Computed values

## TiSi₂C₃ (space group #156), biaxial ε_∥ = +0.75%, (0001) plane
PET-OMat-S (machine-learned potential) results
energy relative to the unstrained cell: 1.707 meV/atom
mean in-plane stress, positive in tension: 3.141 GPa

## zinc-blende InP (space group F-43m), +2.4% uniaxial strain along [110], other dimensions held
Vashishta (force field) results
energy relative to the unstrained cell: 5.097 meV/atom
uniaxial stress, positive in tension: 2.636 GPa

## wurtzite GaN (space group P63mc), -2% biaxial strain in the (0001) plane
DFT-PBE results
energy relative to the unstrained cell: 13.43 meV/atom
mean in-plane stress, positive in tension: -8.694 GPa

## Hf₂Ge (space group #140), biaxial ε_∥ = +2.4%, (001) plane
PET-OMAD-S (machine-learned potential) results
energy relative to the unstrained cell: 14.46 meV/atom
mean in-plane stress, positive in tension: 5.121 GPa

## ZnO (space group #216), +3% biaxial (111) strain at constant perpendicular cell length
PET-OMat-S (machine-learned potential) results
energy relative to the unstrained cell: 19.74 meV/atom
mean in-plane stress, positive in tension: 7.980 GPa

## alpha-Al, +1% [110] uniaxial strain, lateral dimensions fixed
MEAM (force field) results
energy relative to the unstrained cell: 0.599 meV/atom
uniaxial stress, positive in tension: 1.142 GPa

## zinc-blende CdS, biaxial ε_∥ = +2.4%, (001) plane
DFT-PBEsol results
remark: doubtful
energy relative to the unstrained cell: 3.802 meV/atom

## Mg2SiO4 (space group Fd-3m), +1.6% uniaxial strain along [001]
rigid-ion Morse (force field) results
energy relative to the unstrained cell: 1.662 meV/atom
uniaxial stress, positive in tension: 3.386 GPa

## α-Ta2C (space group P-3m1), -3.6% biaxial strain in the (0001) plane, other dimensions held
PET-MAD-S 1.6 (machine-learned potential) results
energy relative to the unstrained cell: 64.61 meV/atom
mean in-plane stress, positive in tension: -22.31 GPa

## NiB (space group #63), biaxial ε_∥ = -1.2%, (100) plane
CHGNet 0.3.0 (machine-learned potential) results
energy relative to the unstrained cell: 1.484 meV/atom
mean in-plane stress, positive in tension: -2.426 GPa

## BN (space group #216), biaxial ε_∥ = -4.5%, (001) plane
PBE+D3(BJ) results
energy relative to the unstrained cell: 73.45 meV/atom
mean in-plane stress, positive in tension: -47.47 GPa

## cubic BAs (space group #216), under uniaxial strain of +1.6% in the [001] direction
GFN1-xTB (tight binding) results
energy relative to the unstrained cell: 2.588 meV/atom
uniaxial stress, positive in tension: 3.978 GPa

## cubic Rb₂Te, under uniaxial strain of -1% in the [001] direction
DFT-PBE results
energy relative to the unstrained cell: 0.282 meV/atom
uniaxial stress, positive in tension: -0.169 GPa

## zinc-blende BP (space group #216), under uniaxial strain of -1.5% in the [110] direction
PET-MAD-S 1.6 (machine-learned potential) results
energy relative to the unstrained cell: 3.056 meV/atom
uniaxial stress, positive in tension: -5.721 GPa

## Pt₂Ga₃ (space group #164), biaxial ε_∥ = +1.5%, (0001) plane
PET-MAD-S 1.6 (machine-learned potential) results
energy relative to the unstrained cell: 3.842 meV/atom
mean in-plane stress, positive in tension: 2.473 GPa

## ordered Ga₀.₅Al₀.₅N (space group #160), under uniaxial strain of -0.5% in the [11̄00] direction
DFT-PBE results
energy relative to the unstrained cell: 0.225 meV/atom
uniaxial stress, positive in tension: -1.453 GPa

## TiSiC2 (space group P3m1), +2% uniaxial strain along [1-100]
DFT-r2SCAN results
energy relative to the unstrained cell: 3.834 meV/atom
uniaxial stress, positive in tension: 5.375 GPa

## zinc-blende BeSe, under uniaxial strain of +0.75% in the [111] direction
DFT-r2SCAN results
energy relative to the unstrained cell: 0.458 meV/atom
uniaxial stress, positive in tension: 1.201 GPa

## ordered In₀.₅Ga₀.₅N (space group #160), +3.6% [0001] uniaxial strain, lateral dimensions fixed
GFN1-xTB (tight binding) results
energy relative to the unstrained cell: 8.844 meV/atom
uniaxial stress, positive in tension: 5.189 GPa

## HfNiGe (space group F-43m), -1.2% biaxial strain in the (001) plane
PET-OMat-S (machine-learned potential) results
energy relative to the unstrained cell: 4.365 meV/atom
mean in-plane stress, positive in tension: -3.549 GPa

## hexagonal LiO (space group #194), biaxial ε_∥ = -1.5%, (112̄0) plane
PET-OMat-S (machine-learned potential) results
energy relative to the unstrained cell: 2.184 meV/atom
mean in-plane stress, positive in tension: -2.848 GPa

## wurtzite InN, biaxial ε_∥ = +1.5%, (0001) plane
revPBE+D3(BJ) results
energy relative to the unstrained cell: 4.881 meV/atom
mean in-plane stress, positive in tension: 3.370 GPa

## Li₂O (space group #225), -3% biaxial (001) strain at constant perpendicular cell length
rigid-ion Morse (force field) results
energy relative to the unstrained cell: 14.18 meV/atom
mean in-plane stress, positive in tension: -9.931 GPa

## C (space group #227), biaxial ε_∥ = -2%, (001) plane
DFT-PBEsol results
energy relative to the unstrained cell: 17.41 meV/atom
mean in-plane stress, positive in tension: -25.25 GPa

## ZnGeN2 (space group R-3m), -1.2% biaxial strain in the (0001) plane
DFT-PBEsol results
energy relative to the unstrained cell: 4.788 meV/atom
mean in-plane stress, positive in tension: -6.670 GPa

## antifluorite Mg₂Si, under uniaxial strain of +1.2% in the [111] direction
rSCAN results
energy relative to the unstrained cell: 1.091 meV/atom
uniaxial stress, positive in tension: 1.371 GPa

## L12 TaCo₃ (space group #221), +2% [001] uniaxial strain, lateral dimensions fixed
PET-OMat-S (machine-learned potential) results
energy relative to the unstrained cell: 4.554 meV/atom
uniaxial stress, positive in tension: 5.824 GPa

## Ge3Si (space group P-4m2), +4.5% uniaxial strain along [001]
Tersoff (force field) results
energy relative to the unstrained cell: 15.22 meV/atom
uniaxial stress, positive in tension: 4.965 GPa

## ordered Cd₀.₅Zn₀.₅S (space group #115), biaxial ε_∥ = -2.4%, (001) plane
SCAN results
energy relative to the unstrained cell: 5.871 meV/atom
mean in-plane stress, positive in tension: -1.784 GPa

## macedonite (PbTiO₃), biaxial ε_∥ = -2%, (001) plane
SevenNet-l3i5+D3(BJ) (machine-learned potential) results
energy relative to the unstrained cell: 2.297 meV/atom
mean in-plane stress, positive in tension: -1.489 GPa

## InGaAlN₃ (space group #156), biaxial ε_∥ = -2.4%, (0001) plane
PET-MAD-S 1.6+D3(BJ) (machine-learned potential) results
energy relative to the unstrained cell: 17.89 meV/atom
mean in-plane stress, positive in tension: -10.06 GPa

## rock-salt CaS (space group Fm-3m), +0.8% biaxial strain in the (001) plane
MACE-MPA-0 (machine-learned potential) results
energy relative to the unstrained cell: 1.242 meV/atom
mean in-plane stress, positive in tension: 1.039 GPa